First-principles data

Crystal & System & Functional & Remark & Result \\
\hline
amorphous SiO₂ with 4.1 OH/nm² & reaction OH* + ethanedithiol → C2H5S2* + H2O (ethanedithiol = 1,2-ethanedithiol), 1.45 nm² cell, gas at 10 Pa & transition-state theory on optB88-vdW//r²SCAN+rVV10 & r2SCAN+rVV10 missed its lab check on sticking probabilities; one patch of a glass that a learned potential made; the slab has a lower form & log10 of net reaction events per site per second at 150 °C, disregarding competing reactions -10.7; log10 of net reaction events per site per second at 250 °C, disregarding competing reactions -8.9; log10 of net reaction events per site per second at 350 °C, disregarding competing reactions -7.8; log10 of net reaction events per site per second at 450 °C, disregarding competing reactions -7.0 \\
bare Ru(0001) surface & reaction Ru(tmm)(CO)3 → C7H5O3Ru* + H* (by C-H scission; Ru(tmm)(CO)3 = tricarbonyl(trimethylenemethane)ruthenium) at a full inhibitor layer of trimethoxy(propyl)silane (bound by Si(nPr)(OMe)3 → SiC6H15O3* + ½ H2; 1.9 per nm²), 1.57 nm² cell, gas at 10 Pa & transition-state theory on optB88-vdW//r²SCAN+rVV10 & not checked against measurements; an unconfirmed saddle; assumes that the H is carried off; the inhibitors move aside, over an unknown barrier; with estimated vibrations & log10 of net reaction events per site per second at 150 °C, disregarding competing reactions -3.7; log10 of net reaction events per site per second at 250 °C, disregarding competing reactions -3.2; log10 of net reaction events per site per second at 350 °C, disregarding competing reactions -2.9 \\
NH₂/NH-terminated amorphous Si₃N₄ (4.3 NH₂/nm², 4.3 NH/nm²) & reaction N-H* + Ru(tmm)(CO)3 → N-Ru(CO)3(tmm·H)* (Ru(tmm)(CO)3 = tricarbonyl(trimethylenemethane)ruthenium) at a full inhibitor layer of benzotriazole (bound by benzotriazole + NH2* → C6H4N3* + NH3; 3.4 per nm²), 1.16 nm² cell, gas at 10 Pa & transition-state theory on r²SCAN+rVV10 & not checked against measurements; a higher saddle may lie on the way; from a constrained structure, not a true saddle; its edge-sharing tetrahedra may be unusually reactive; one patch of a glass that a learned potential made; the product can fall back, so it assumes a further step that takes 1 s; the slab has a lower form; the true top may be higher; with estimated vibrations & log10 of net reaction events per site per second at 150 °C, disregarding competing reactions -34.4; log10 of net reaction events per site per second at 250 °C, disregarding competing reactions -30.4; log10 of net reaction events per site per second at 350 °C, disregarding competing reactions -27.7 \\
amorphous HfO2 with 6.7 OH per nm² & reaction O-H* + Hf(MeCp)2Me2 → O-Hf(MeCp)Me2* + MeCpH (Hf(MeCp)2Me2 = dimethylbis(methylcyclopentadienyl)hafnium) at a full inhibitor layer of butanethiol (bound by BuSH + OH* → C4H9S* + H2O; 3.3 per nm²), less one molecule per cell,, 1.19 nm² cell, gas at 10 Pa & transition-state theory on ωB97M-V//r²SCAN+rVV10 & not checked against measurements; an unconfirmed saddle; one patch of a glass that a learned potential made; the separated products may be too high; with estimated vibrations & log10 of net reaction events per site per second at 150 °C, disregarding competing reactions -7.1; log10 of net reaction events per site per second at 250 °C, disregarding competing reactions -6.3; log10 of net reaction events per site per second at 350 °C, disregarding competing reactions -5.7 \\